DFT (r2SCAN) predicts that monoclinic AgNi2Cl6 (C2/m) has a crystallographic density Dx of 3.64 g/cm^3, an E_compound − E_competing phases of 26 meV/atom, a cohesive energy of the solid of 3.08 eV atom⁻¹ and a DOS at the Fermi level of 0.24 per eV per atom. DFT (r2SCAN) gives orthorhombic Mn7Rh3 (Cmmm) a crystallographic density Dx of 8.23 g/cm^3, an E_compound − E_competing phases of -3 meV/atom, a cohesive energy of the solid of 4.26 eV atom⁻¹ and a DOS at the Fermi level of 0.36 per eV per atom. DFT (r2SCAN) predicts that orthorhombic Fe5Se6 (C222) has a crystallographic density Dx of 4.75 g/cm^3 and a cohesive energy of the solid of 3.92 eV atom⁻¹. DFT (r2SCAN) predicts that orthorhombic Fe2OsAs6 (Pnnm) has a crystallographic density Dx of 8.80 g/cm^3, an E_compound − E_competing phases of 13 meV/atom and a cohesive energy of the solid of 4.02 eV atom⁻¹. DFT (r2SCAN) gives MnB3 (C2/m) a crystallographic density Dx of 4.89 g/cm^3, an E_compound − E_competing phases of 35 meV/atom, a cohesive energy of the solid of 5.69 eV atom⁻¹ and a DOS at the Fermi level of 0.18 per eV per atom. DFT (r2SCAN) gives tetragonal MoMnSn4 (I422) a crystallographic density Dx of 8.31 g/cm^3, an E_compound − E_competing phases of 57 meV/atom, a cohesive energy of the solid of 3.61 eV atom⁻¹ and a DOS at the Fermi level of 0.53 per eV per atom. DFT (PBE) predicts that orthorhombic Cs2CuBi (Cmcm) has a crystallographic density Dx of 5.06 g/cm^3, an E_compound − E_competing phases of 50 meV/atom and a cohesive energy of the solid of 2.10 eV atom⁻¹. r²SCAN+rVV10 gives tetragonal PtI2 (platinum(II) iodide) (P4_12_12) a crystallographic density Dx of 7.66 g/cm^3 and a cohesive energy of the solid of 3.10 eV atom⁻¹. As measured, PtI2 (P21/c) has a density of 7.65 g/cm³. As measured, PtI2 (phase not stated) has a cohesive energy of 2.87 eV per atom (heats of formation). r²SCAN+rVV10 predicts that alpha-germanium selenide (Pnma) has a crystallographic density Dx of 5.32 g/cm^3 and a cohesive energy of the solid of 3.59 eV atom⁻¹. As measured, it has a density of 5.6 g/cm³ and a cohesive energy of 642 kJ/mol, or 3.33 eV per atom (heats of formation). DFT (r2SCAN) predicts that cubic perovskite barium ruthenate has a crystallographic density Dx of 7.35 g/cm^3, an E_compound − E_competing phases of 26 meV/atom, a cohesive energy of the solid of 5.39 eV atom⁻¹ and a DOS at the Fermi level of 0.25 per eV per atom. r²SCAN+U predicts that tetragonal FeTi2O6 (P4_2/mnm) has a crystallographic density Dx of 4.40 g/cm^3 and an E_compound − E_competing phases of 92 meV/atom. r²SCAN+rVV10 gives hexagonal TlFe3Te3 (P6_3/m) a crystallographic density Dx of 7.86 g/cm^3, an E_compound − E_competing phases of 37 meV/atom, a cohesive energy of the solid of 3.63 eV atom⁻¹ and a DOS at the Fermi level of 0.65 per eV per atom. DFT (r2SCAN) predicts that Mn4Au5Sn4 (P-43m) has a crystallographic density Dx of 10.40 g/cm^3, an E_compound − E_competing phases of 68 meV/atom, a cohesive energy of the solid of 3.50 eV atom⁻¹ and a DOS at the Fermi level of 0.32 per eV per atom. DFT (r2SCAN) predicts that cubic FeN (iron mononitride) (Fm-3m) has a crystallographic density Dx of 6.16 g/cm^3, an E_compound − E_competing phases of 215 meV/atom, a cohesive energy of the solid of 4.65 eV atom⁻¹ and a DOS at the Fermi level of 0.11 per eV per atom. PBE+U gives tetragonal Cs2MnPdCl6 (I4/mmm) a crystallographic density Dx of 3.52 g/cm^3. DFT (r2SCAN) predicts that tetragonal ScMn4P2 (P4_2/mnm) has a crystallographic density Dx of 5.73 g/cm^3, an E_compound − E_competing phases of 40 meV/atom, a cohesive energy of the solid of 4.09 eV atom⁻¹ and a DOS at the Fermi level of 0.52 per eV per atom. r²SCAN+rVV10 gives hexagonal TlNbSe2 (P-6m2) a crystallographic density Dx of 8.35 g/cm^3, an E_compound − E_competing phases of -61 meV/atom, a cohesive energy of the solid of 4.50 eV atom⁻¹ and a DOS at the Fermi level of 0.25 per eV per atom. DFT (r2SCAN) predicts that tetragonal MgMnPd2Te2 (P-4m2) has a crystallographic density Dx of 7.14 g/cm^3, a cohesive energy of the solid of 3.55 eV atom⁻¹ and a DOS at the Fermi level of 0.03 per eV per atom. DFT (r2SCAN) predicts that tetragonal MoPt (P4/mmm) has a crystallographic density Dx of 15.95 g/cm^3, an E_compound − E_competing phases of 72 meV/atom, a cohesive energy of the solid of 5.93 eV atom⁻¹ and a DOS at the Fermi level of 0.88 per eV per atom. Experiment gives MoPt (phase not stated) a density of 15.7 g/cm³ (approximate). r²SCAN+rVV10 gives triclinic NbReO6 (P-1) a crystallographic density Dx of 5.80 g/cm^3 and a cohesive energy of the solid of 6.15 eV atom⁻¹. DFT (PBE) predicts that SrLa2Sc2O7 (I4/mmm) has a crystallographic density Dx of 5.43 g/cm^3, an E_compound − E_competing phases of 41 meV/atom and a cohesive energy of the solid of 6.69 eV atom⁻¹. DFT (r2SCAN) predicts that hexagonal HfCuSn (P6_3/mmc) has a crystallographic density Dx of 10.79 g/cm^3, an E_compound − E_competing phases of -26 meV/atom, a cohesive energy of the solid of 4.80 eV atom⁻¹ and a DOS at the Fermi level of 0.21 per eV per atom. DFT (r2SCAN) predicts that tetragonal KCrAs (P4/nmm) has a crystallographic density Dx of 3.68 g/cm^3, a cohesive energy of the solid of 2.83 eV atom⁻¹ and a DOS at the Fermi level of 0.39 per eV per atom. r²SCAN+rVV10 gives tetragonal Cs3Cd2F7 (I4/mmm) a crystallographic density Dx of 5.41 g/cm^3, an E_compound − E_competing phases of 0 meV/atom and a cohesive energy of the solid of 3.74 eV atom⁻¹.